| Formula | Symmetry | Case | Theory | Remark | Isotropic ⁴⁵Sc hyperfine coupling constant A_iso [MHz] | Anisotropic hyperfine constant b of ⁴⁵Sc (A∥ = a + 2b) [MHz] |
|---|---|---|---|---|---|---|
| HfO4Zr | No. 7 | fluorine-on-oxygen substitution adjacent to a scandium-on-hafnium substitution, polar orthorhombic phase, Hf and Zr in alternate (001) planes, charge -1, spin 1/2, on the O site with 2 Hf and 1 Zr at a mean 2.11 Å, about C1 symmetry, nucleus: Sc with 6 O at 2.11 to 2.34 Å and 1 F at 2.13 Å, part of the defect, 3.97 Å from the atom with the most spin | HSE06 | transition-metal guests' couplings missed their lab check | 0.62 | 0.27 |